W3MoSi2 (Fmm2, no. 42), +1% axial strain in the [100] direction by DFT (PBEsol) => theoretical electronic band gap 0.00 eV
Cu2ZnO4 (I4_1/a, no. 88), (001) biaxial strain, ε = +2.4% by r2SCAN meta-GGA => E_strained − E_unstrained 8.454 meV atom⁻¹, average in-plane stress (σ_xx + σ_yy)/2 (tensile > 0) 5.150 GPa
CaNiCl4 (I4/mcm, no. 140) by MACE-MPA-0 (machine-learned potential) => ΔH_f -1.48 eV per atom
Ag4CuNiSn2 (Pm), +1% uniaxial strain along [100] by r2SCAN meta-GGA => DOS near E_F (about ±0.2 eV) 0.335 states/eV per atom
CsRbK4Br6 (C2/m, no. 12) by DFT-LDA => theoretical electronic band gap 4.39 eV
CuNiAl (P3m1) by HSE06 hybrid DFT => DOS near E_F (about ±0.2 eV) 0.383 states/eV per atom
Sr2Mg2ZnHg3Si4 (P1, no. 1), ordered Cm structure with 39% unlike-atom pairs by DFT (PBEsol) => cell volume per atom 21.3 Å^3/atom
CuNi3Au3In3 (P3m1, no. 156) by TASK => DOS near E_F (about ±0.2 eV) 0.416 states/eV per atom
Ba3RuFe2S9 (P-3m1, no. 164) by HSE06 hybrid DFT (remark: doubtful) => cell volume per atom 22.0 Å^3/atom
TiNi4S4 (I-42m, no. 121) by SevenNet-l3i5 (machine-learned potential) => ΔH_f -0.61 eV per atom
La4BiAs2Te (P2/m, no. 10) by DFT (PBEsol) => min. optical phonon freq. at Γ (imag. as negative) 62.35 cm-1
SnGeSi4C4 (Cm), -1.2% biaxial strain in the (010) plane by DFT (PBEsol) => cell volume per atom 12.8 Å^3/atom
Ba2NiAl (R3m, no. 160) by MACE-MPA-0 (machine-learned potential) => ΔH_f -0.15 eV per atom
Cs3RhF6 (Fm-3m) by HSE06 hybrid DFT => theoretical minimum direct energy gap 4.771 eV, total-energy difference E − E_C2/m 6.52 meV atom⁻¹
Zr3Ru3GeSi2 (P-62m, no. 189) by DFT (PBEsol) => C33 280.9 GPa, C44 121.1 GPa, Poisson's ratio (Voigt–Reuss–Hill average) 0.285, aggregate compressional wave velocity V_P 6.434 km s⁻¹, v_t (polycrystal) 3.525 km s⁻¹, Debye temperature from elastic constants 465.9 K
MoP (P6_3/mmc, no. 194), (0001) biaxial strain, ε = +2% by r2SCAN meta-GGA => (0001) out-of-plane strain -1.234 %
LuAsSb (P4/nmm, no. 129) by SevenNet-0 (machine-learned potential) (remark: without LO-TO splitting) => highest-frequency Γ mode without LO–TO splitting 139 cm-1
Sr3PtAl2InSn2 (Amm2, no. 38) by r2SCAN meta-GGA => DOS near E_F (about ±0.2 eV) 0.404 states/eV per atom
Ti4PdCu (P4/mmm, no. 123) by RPA@r2SCAN => ΔH_f -0.28 eV per atom
Ga2SbP (Pmc2_1, no. 26), constrained to the Ga2AsP lattice by HSE06 hybrid DFT => bulk modulus 111 GPa
IrCoAl2 (P4/mmm), +3% biaxial strain in the (001) plane by r2SCAN meta-GGA => (001) out-of-plane strain -1.892 %
Cd2Hg2Se3S (Pm, no. 6), constrained to the Mg2Hg2Se3S lattice by r2SCAN meta-GGA => median energy of optical excitations 4.051 eV
CuAl (P-6m2) by RPA@r2SCAN => total-energy difference E − E_Cmcm 156.0 meV atom⁻¹
InGaS2 (P3m1, no. 156) by DFT-LDA => directionally averaged hole effective mass (harmonic mean) 0.351 m₀